With hybrid DFT (HSE06), we obtain for As_Zr in HfZrO4 (hafnium zirconium oxide) in P-1, triclinic (an ordered alloy) a nearest-neighbour distance dNN of As (neighbour: O), charge +1 of 1.80 Å, a magnitude of the As displacement from its lattice site for defect charge +1 of 0.26 Å, a nearest-neighbour distance dNN of As (neighbour: O), charge -1 of 1.82 Å and a magnitude of the As displacement from its lattice site for defect charge -1 of 0.39 Å.
With DFT-PBEsol, we obtain for Hf0.5Zr0.5O2 (polar orthorhombic Pca2₁) doped with Ca on 3.12% of the cation sublattice and charge-balanced by vacancies on 1.56% of O sites (stress-free, one quasi-random Zr16Hf15CaO63 cell, lowest unconstrained path found for polarization reversal in 32 formula units) (remark: not checked against measurements) a barrier height for polarization switching of 41.0 meV per formula unit.